First-principles data

compound  space group  system  method  remark  result
B2 potassium chloride  -  substitutional O on the Cl site, sublattice concentration 1/16  DFT (LDA)  doubtful: differences from other cells or methods may come from unequal k-meshes, smearings or other settings  largest local magnetic moment (spin contribution) 0.985 μB
NaCoOTe  No. 160  (11-20) surface, 9.8 Å thick film  DFT (PBEsol)  doubtful: the cells may differ in a second way, such as a distortion that only some of them made, so their differences needn't come from the stated change  surface energy σ -0.2 J/m²
CsCdF3  R-3m  Sr atom occupying a Cs lattice site, biaxially strained by +3% in the ordered crystal's own (111) plane, 1 out of 8  DFT (PBE)  -  a-axis length 6.640 angstrom; lattice parameter c 7.650 angstrom; mean distance between the dopant and its 12 nearest neighbours 3.015 angstrom; ΔV<sub>atom</sub>/V<sub>atom</sub> -0.457 %
InGa<sub>3</sub>Al<sub>2</sub>P<sub>6</sub>  No. 5  -  GFN1-xTB (tight binding)  -  bulk modulus 71 GPa
Ba<sub>2</sub>H<sub>3</sub>NO<sub>6</sub>  No. 189  substitutional K on the Ba site, sublattice concentration 1/4  DFT (PBEsol)  -  total spin magnetic moment of the cell 0.999 μB; largest local magnetic moment (spin contribution) 0.124 μB
HfTiBN  R3m  -  rSCAN  -  DOS near E<sub>F</sub> (about ±0.4 eV) 0.225 states/eV per atom
spinel Sn3N4  Fd-3m  In substituting for Sn (4-fold site), 1 in 12  DFT (PBEsol)  doubtful  total spin magnetic moment of the cell 1 μB
TaWSe<sub>4</sub>  No. 12  two-dimensional structure, 1 ML  PBE+D3(BJ)  -  mean NN distance 2.558 angstrom; thickness between the outermost atoms 3.407 angstrom; a-axis length 3.366 angstrom; unit-cell parameter b 5.843 angstrom
NaLiAsPN<sub>4</sub>  No. 82  substitutional S on the N site, sublattice concentration 1/16  DFT (PBEsol)  -  calculated widest band gap in the vicinity of the Fermi level 1.598 eV; calculated gap between the highest occupied and lowest unoccupied levels 0.000 eV
2H-CuAlO2  P63/mmc  (11-20) surface, 7.2 Å film  hybrid DFT (HSE06)  -  electron affinity (EA) 2.7 eV
magnesium metagermanate ilmenite  -  (0001) surface, 4.6 Å thick film  DFT (PBEsol)  -  valence band maximum below the vacuum level 5.1 eV
AgPb  No. 221  (110) surface, 10.3 Å thick film  DFT (PBE)  -  electron work function 4.0 eV